RPBE//rev-vdW-DF2 run on the reaction BH3* → BH2* + H* on Mo(110) precovered with 2.3 (Cp) per nm², 1.75 nm² cell (remark: the barrier may be too high, as the path starts above the reactants' lowest state; the clean surface's cell may differ in width) finished: energy of the transition state less that on the clean surface, both relative to the gas = 0.22 eV
RPBE//rev-vdW-DF2 run on dissociation of adsorbed CH₃CH₂OH into adsorbed CH₂CH₂OH and H on CH₂CHCH₂-precovered Ir(111) (2.9 CH₂CHCH₂ per nm²), in-plane cell area 1.03 nm² (remark: it binds differently on the clean surface) finished: energy of the transition state less that on the clean surface, both relative to the gas = 1.07 eV
rev-vdW-DF2 run on reaction Rh(EtCp)(chd)* + O* → Rh(cyclo[CH2CHCHCHCHCH])(EtCp)* + OH* on Rh(111) precovered with 7.6 O per nm², 1.57 nm² cell, chd: 1,3-cyclohexadiene (remark: this method missed its lab check on clean surfaces' barriers; the layer has a lower arrangement that the search missed; the search may have missed a lower arrangement of the layer; it binds differently on the clean surface; the clean surface's cell may differ in width) finished: energy of the transition state less that on the clean surface, both relative to the gas = 0.56 eV
rev-vdW-DF2 run on splitting of surface-bound Si₃H₈ into adsorbed SiH₃SiH₂SiH₂ and one hydrogen adatom on the silicon-terminated (112) face of tetragonal MoSi₂ precovered with 8.1 chlorine atoms per square nanometer, in-plane cell area 1.24 nm² (remark: this method missed its lab check on clean surfaces' barriers; the layer has a lower arrangement that the search missed; the surface itself rearranges; the layer rearranges into a higher form than its reference, and a lower one may exist; may include a further rebuilding of the surface; it binds differently on the clean surface) finished: energy of the transition state less that on the clean surface, both relative to the gas = 1.35 eV
RPBE//rev-vdW-DF2 run on the reaction TiCl4* → TiCl3* + Cl* on Si-terminated C54-TiSi2(111) precovered with 3.7 N(CH3)2 per nm², 1.36 nm² cell (remark: the surface itself rearranges; the layer rearranges into a higher form than its reference, and a lower one may exist; it binds differently on the clean surface) finished: energy of the transition state less that on the clean surface, both relative to the gas = 2.03 eV
RPBE//rev-vdW-DF2 run on reaction Ni(CH2CHCH2)(Cp)* → Ni(CH2CHCH2)* + (Cp)* on Ni-terminated δ-Ni2Si(100) (axes b < a < c) precovered with 13.4 Si per nm², in-plane cell area 1.05 nm² (remark: DFT didn't follow the whole path; it binds differently on the clean surface) finished: energy of the transition state less that on the clean surface, both relative to the gas = 0.68 eV
rev-vdW-DF2 run on reaction Co(iPr-amd)2* → Co(CH3CH(CH3)NC(CH3)NC(CH3)CH3)(iPr-amd)* + H* on Co/Si-terminated CoSi(100) precovered with 14.1 Si per nm², 1.56 nm² cell, iPr-amd: N,N'-diisopropylacetamidinate (remark: this method missed its lab check on clean surfaces' barriers; the surface itself rearranges; DFT didn't follow the whole path; it binds differently on the clean surface) finished: energy of the transition state less that on the clean surface, both relative to the gas = 2.63 eV
RPBE//rev-vdW-DF2 run on the reaction SiH3Cl* → SiH2Cl* + H* on Si-terminated PtSi(011) (axes b < a < c) precovered with 15.8 Si per nm², 1.58 nm² cell (remark: the search may have missed a lower arrangement of the layer; the clean surface was searched harder than the layer) finished: energy of the transition state less that on the clean surface, both relative to the gas = 0.21 eV
r2SCAN+rVV10//rev-vdW-DF2 run on reaction H2O* + O* → 2 OH* on Ni/Si-terminated NiSi(111) precovered with 13.0 O per nm², in-plane cell area 1.16 nm² (remark: the same calculation in rev-vdW-DF2 missed its lab check on clean surfaces' barriers; the layer has a lower arrangement that the search missed; the surface itself rearranges; the layer rearranges into a lower form than its reference; may include a further rebuilding of the surface; the top lies below the separated reactants or products) finished: energy of the transition state less that on the clean surface, both relative to the gas = -2.36 eV
rev-vdW-DF2 run on the reaction Ru(hfac)2(CO)2* → Ru(CF3C(O)CC(CF3)O)(hfac)(CO)2* + H* on Ru(0001) precovered with 0.6 hfac per nm², 1.59 nm² cell, hfac: hexafluoroacetylacetonate (remark: this method missed its lab check on clean surfaces' barriers) finished: energy of the transition state less that on the clean surface, both relative to the gas = -0.23 eV
rev-vdW-DF2 run on reaction Al(CH3CH(CH2)CH3)3* → Al(CH3CH(CH2)CH3)2* + CH3CH(CH2)CH3* on Al/Ni-terminated NiAl(110) precovered with 3.0 (EtCp) per nm², in-plane cell area 1.64 nm² (remark: this method missed its lab check on clean surfaces' barriers; only an estimate, as no saddle converged; it binds differently on the clean surface) finished: energy of the transition state less that on the clean surface, both relative to the gas = 3.11 eV
optB88-vdW//rev-vdW-DF2 run on the reaction AlH(CH3)2* → AlH(CH3)* + CH3* on Al-terminated Al3Ti(110) precovered with 10.0 Cl per nm², 1.4 nm² cell (remark: the same calculation in rev-vdW-DF2 missed its lab check on clean surfaces' barriers; the layer has a lower arrangement that the search missed; the surface itself rearranges; may include a further rebuilding of the surface; only an estimate, as no saddle converged; it binds differently on the clean surface; the clean surface's value is doubtful) finished: energy of the transition state less that on the clean surface, both relative to the gas = 0.92 eV
optB88-vdW//rev-vdW-DF2 run on reaction cyclo[C(CHCH2)CHCHCHCH]* → cyclo[C(CCH2)CHCHCHCH]* + H* on Ru/Si-terminated CsCl-type RuSi(110) precovered with 14.4 Si per nm², in-plane cell area 0.97 nm² (remark: the same calculation in rev-vdW-DF2 missed its lab check on clean surfaces' barriers; the barrier may be too high, as the path starts above the reactants' lowest state; the surface itself rearranges; the layer rearranges into a higher form than its reference, and a lower one may exist) finished: energy of the transition state less that on the clean surface, both relative to the gas = 0.33 eV
r2SCAN+rVV10//rev-vdW-DF2 run on the reaction TaCl* → Ta* + Cl* on Al-terminated Al3Ta(110) precovered with 8.6 C per nm², 1.4 nm² cell (remark: the same calculation in rev-vdW-DF2 missed its lab check on clean surfaces' barriers; the layer has a lower arrangement that the search missed; the saddle has no imaginary mode on a rigid slab; the surface itself rearranges; may include a further rebuilding of the surface) finished: energy of the transition state less that on the clean surface, both relative to the gas = -3.09 eV
r2SCAN+rVV10//rev-vdW-DF2 run on elementary step SiH₃N(CH₃)₂* → SiH₂N(CH₃)₂* + H* on CoSi₂(111) (Si termination) with CO pre-adsorbed at 3.6 per nm², in-plane cell area 1.12 nm² (remark: the same calculation in rev-vdW-DF2 missed its lab check on clean surfaces' barriers; the clean surface was searched harder than the layer; the clean surface's value is doubtful) finished: energy of the transition state less that on the clean surface, both relative to the gas = 0.26 eV
RPBE//rev-vdW-DF2 run on Si₃H₈* ⟶ SiH₃SiHSiH₃* + H* on a 10.1 nm⁻² F-precovered, Si-terminated RhSi(011) surface (MnP type, b < a < c), in-plane cell area 1.58 nm² (remark: the layer has a lower arrangement that the search missed; the surface itself rearranges; counts from the reactant's rearranged layer; the top may be too high, as its layer is in a higher form than the reactant's; may include a further rebuilding of the surface; the clean surface was searched harder than the layer; DFT didn't follow the whole path; it binds differently on the clean surface) finished: energy of the transition state less that on the clean surface, both relative to the gas = 0.14 eV
r2SCAN+rVV10//rev-vdW-DF2 run on the reaction SiCl* + H* → HCl* + Si* on Si-terminated tetragonal WSi2(112) precovered with 14.5 O per nm², 1.24 nm² cell (remark: the same calculation in rev-vdW-DF2 missed its lab check on clean surfaces' barriers; the layer has a lower arrangement that the search missed; the barrier may be too high, as the path starts above the reactants' lowest state; the surface itself rearranges; the layer rearranges into a higher form than its reference, and a lower one may exist; may include a further rebuilding of the surface; the clean surface was searched harder than the layer) finished: energy of the transition state less that on the clean surface, both relative to the gas = 1.64 eV
rev-vdW-DF2 run on step in which adsorbed Cu(dmap)2 gives adsorbed Cu(CH₃N(CH₃)CH₂C(CH₃)O)(dmap) and adsorbed H on Al-terminated θ-CuAl₂(001) precovered by 2.7 CH₃CH(CH₂)CH₃ per square nanometre, 1.83 nm² cell, dmap: 1-dimethylamino-2-propoxide (remark: this method missed its lab check on clean surfaces' barriers; the surface itself rearranges; the search may have missed a lower arrangement of the layer; it binds differently on the clean surface) finished: energy of the transition state less that on the clean surface, both relative to the gas = 0.57 eV
RPBE//rev-vdW-DF2 run on splitting of surface-bound Al(CH₃)₂Cl into adsorbed Al(CH₃)₂ and one chlorine adatom on the aluminum-terminated (100) face of RuAl precovered with 13.0 fluorine atoms per square nanometer, in-plane cell area 1.07 nm² (remark: the layer rearranges into a higher form than its reference, and a lower one may exist; it binds differently on the clean surface) finished: energy of the transition state less that on the clean surface, both relative to the gas = 0.61 eV